First-principles data

| Compound | Space group | System | Method | Result |
|---|---|---|---|---|
| RuMnLiBr6 | No. 149 | - | r2SCAN+U+rVV10 | highest magnetic moment on any atom 4.56 Bohr magnetons; volume magnetization μ0M 0.00 T; energy of the lowest non-ferromagnetic order relative to the ferromagnetic state -6.7 meV per magnetic atom |
| Co5CsS4 | No. 12 | - | r2SCAN | magnetization M 0.3 μB/atom |
| Au2Ba3O6 | No. 12 | - | r2SCAN+rVV10 | calculated density 7.78 g cm⁻³; energy of cohesion 4.73 eV per atom |
| CrB-type NiHf (010) surface | - | without spin polarization | r2SCAN | E_vac − EF 4.0 eV |